First-principles data

- Ta4N5 (I4/m), Mn migration by the interstitial mechanism: DFT-r2SCAN (remark: not checked against measurements) migration barrier in all three dimensions 4.86 eV, solution energy at the highest saddle point, relative to bulk Mn 6.09 eV
- titanium aluminum carbide Ti2AlC (P63/mmc), vacancy-mediated niobium diffusion, Al-site substitutional–vacancy pair, vacancy also on the Al site: PBEsol on r²SCAN geometries (remark: not checked against measurements; an upper bound; activation energies built on it missed their lab check) migration energy in the (001) plane 0.65 eV, E_saddle,max (solute hops) − E_min (solute–vacancy pair) 0.60 eV